Simulation summary

- Ti2TaNbCo12 (P4/mmm): DFT (r2SCAN) density of states within about 0.4 eV of the Fermi level 1.007 states/eV per atom
- TaMo3Se8 (P-6m2), ε_biax = +0.8% in the (0001) plane: GFN1-xTB (tight binding) (remark: doubtful: it relaxed to a cell whose proportions differ from the given one's by over 8%) density of states within about 0.4 eV of the Fermi level 0.338 states/eV per atom, energy relative to the unstrained cell 1.332 meV/atom, mean in-plane stress, positive in tension 1.246 GPa
- HfTiVTa2C5 (Pm), +2.4% biaxial strain in the (001) plane: WC density of states within about 0.4 eV of the Fermi level 0.337 states/eV per atom
- Sn4SbAs2 (P1): hybrid DFT (HSE06) density of states within about 0.4 eV of the Fermi level 0.286 states/eV per atom
- Pt2Ag5Au5 (Pmmm), uniaxial [010] strain of -2%: DFT (r2SCAN) density of states within about 0.4 eV of the Fermi level 0.346 states/eV per atom, uniaxial stress, positive in tension -1.319 GPa
- Ti2NbCu6Al3 (P4/mmm), -1.5% biaxial strain in the (001) plane: DFT-PBEsol density of states within about 0.4 eV of the Fermi level 0.626 states/eV per atom, spin polarisation near the Fermi level -0.20 %, largest spin moment on one atom 0.370 μB, energy relative to the unstrained cell 2.990 meV/atom, mean in-plane stress, positive in tension -2.328 GPa
- Pt5S2Se4Te4 (P3m1): r2SCAN-L density of states within about 0.4 eV of the Fermi level 0.322 states/eV per atom
- Sr3TiAl2O9 (P-3m1), uniaxial [0001] strain of +3%: vdW-DF3-opt1 density of states within about 0.4 eV of the Fermi level 0.568 states/eV per atom
- Sc3IrRhPb (P4mm): DFT (r2SCAN) density of states within about 0.4 eV of the Fermi level 0.498 states/eV per atom, energy relative to the I4/mmm order with 100% unlike pairs 6.603 meV/atom
- Ba2SrRu3O9 (R-3m), at a pressure of 6 GPa: DFT (r2SCAN) density of states within about 0.4 eV of the Fermi level 0.574 states/eV per atom
- Au3Ni4 (C2/m), ferromagnetic (010) planes stacked antiferromagnetically: DFT (r2SCAN) density of states within about 0.4 eV of the Fermi level 1.210 states/eV per atom, largest spin moment on one atom 0.431 μB, energy relative to the ferromagnetic start 42.70 meV per Ni atom
- MoSi7C8 (P3m1): GFN1-xTB (tight binding) density of states within about 0.4 eV of the Fermi level 0.192 states/eV per atom